Ru in P6_3/mmc, hexagonal, atomic Cl adsorbate on the (0001)-oriented surface, unreconstructed, with the A step (close-packed, with a square microfacet), on the vicinal (01-19) surface with terraces 10.5 Å wide on average, between A and B steps in turn, one Cl per 8.1 Å of step by r²SCAN+rVV10 on rescaled PBEsol geometries (remark: not checked against measurements) → step binding energy (most stable step site vs. most stable terrace site, positive if the step is favored) 0.28 eV, change in step line energy upon Cl segregation from the terrace to the step edge -35 meV/Å, log₁₀(θ_step/θ_terrace) for the most favorable step and terrace sites in the dilute Boltzmann limit at 25 °C 4.8, log₁₀(θ_step/θ_terrace) for the most favorable step and terrace sites in the dilute Boltzmann limit at 200 °C 3.0, log₁₀(θ_step/θ_terrace) for the most favorable step and terrace sites in the dilute Boltzmann limit at 400 °C 2.1
Mo in Im-3m, cubic, Mn impurity on the (110) surface, unreconstructed, with the step along [1-11], on the vicinal (5 4 -1) surface with terraces 11.5 Å wide, one Mn per 8.1 Å of step by PBEsol (remark: not checked against measurements) → step binding energy (most stable step site vs. most stable terrace site, positive if the step is favored) 0.18 eV, change in step line energy upon Mn segregation from the terrace to the step edge -22 meV/Å, log₁₀(θ_step/θ_terrace) for the most favorable step and terrace sites in the dilute Boltzmann limit at 25 °C 3.0, log₁₀(θ_step/θ_terrace) for the most favorable step and terrace sites in the dilute Boltzmann limit at 200 °C 1.9, log₁₀(θ_step/θ_terrace) for the most favorable step and terrace sites in the dilute Boltzmann limit at 400 °C 1.3